According to LDA, a neutral V_Si center (site 2 of 2) in ordered Ge0.5Si2.5N4 (I-4, tetragonal) (periodic cell with 28 atoms) has a net spin magnetisation per cell of 4 μB and a maximum atom-resolved spin moment of 0.253 μB. According to PBEsol, In substituting for Sn in ilmenite-type MgSnO3 (R-3) (1 in 8) has a net spin magnetisation per cell of 1 μB and a maximum atom-resolved spin moment of 0.103 μB. At the LAK level, a neutral V_In center in SnInLiO4 (Pmc2_1, orthorhombic) (periodic cell with 28 atoms) shows a net spin magnetisation per cell of 3 μB and a maximum atom-resolved spin moment of 0.544 μB. At the LDA level, a neutral Mo vacancy in 2H-MoS2 (P63/mmc) (24-atom cell) (remark: doubtful) shows a net spin magnetisation per cell of 0.002 μB. According to PBEsol, a N_O center (next to 1 W) in alpha-tungsten trioxide (P4/ncc, tetragonal) (doped with 8.33% nitrogen) has a net spin magnetisation per cell of 1 μB and a maximum atom-resolved spin moment of 0.399 μB. According to r2SCAN, a Ga_Ge center (site 2 of 2) in ZrHfGe2O8 (I-4, tetragonal) (doped with 25% gallium) has a net spin magnetisation per cell of 1 μB and a maximum atom-resolved spin moment of 0.116 μB. At the LDA level, a neutral Mo vacancy (site 3 of 3) in WMo3S8 (Pmm2) (24-atom cell) (remark: doubtful: the moment doesn't fit the electron count, so bands are partly filled on this k-mesh) shows a net spin magnetisation per cell of 1.778 μB and a maximum atom-resolved spin moment of 0.238 μB. At the PBE level, a C_N center in willemite-II silicon nitride (doped with 6.25% carbon) (remark: doubtful) shows a net spin magnetisation per cell of 1 μB and a maximum atom-resolved spin moment of 0.376 μB. At the PBEsol level, a C_N center in wurtzite aluminum nitride (P6_3mc, hexagonal) (biaxial ε∥ = +0.75% on (0001), doping level 1/18) (remark: doubtful) shows a net spin magnetisation per cell of 1 μB. According to PBE, a neutral O vacancy (next to 1 Ti) in tetragonal BaTiO3 (P4mm) (30-atom cell) (remark: doubtful: the moment doesn't fit the electron count, so bands are partly filled on this k-mesh) has a net spin magnetisation per cell of 1.788 μB and a maximum atom-resolved spin moment of 0.330 μB. At the PBE level, a Si_B center (site 3 of 4) in AlGaB4N6 (P3m1, trigonal) (doped with 6.25% silicon) shows a net spin magnetisation per cell of 1 μB and a maximum atom-resolved spin moment of 0.066 μB. According to PBEsol, a neutral Se vacancy (7-fold site) in K6MnSe4 (P63mc) (44-atom cell) has a net spin magnetisation per cell of 20 μB and a maximum atom-resolved spin moment of 4.149 μB. At the PBE+D3 level, a Sb_Si center in SnZnSi2O7 (C2, monoclinic) (1/6 substitution) (remark: doubtful) shows a net spin magnetisation per cell of 0.926 μB. According to PBEsol, an Al_Be center in CsCl-type CoBe (1/16 substitution) (remark: doubtful) has a net spin magnetisation per cell of 5.424 μB. According to AM05, a Si_P center in yavapaiite-type SnBaP2O8 (doped with 25% silicon) has a net spin magnetisation per cell of 0.981 μB and a maximum atom-resolved spin moment of 0.422 μB. According to PBEsol, a neutral V_Al center (site 5 of 6) in ordered AlP0.5As0.5 (P3m1, trigonal) (periodic cell with 48 atoms) (remark: doubtful: the moment doesn't fit the electron count, so bands are partly filled on this k-mesh) has a net spin magnetisation per cell of 1.222 μB and a maximum atom-resolved spin moment of 0.139 μB.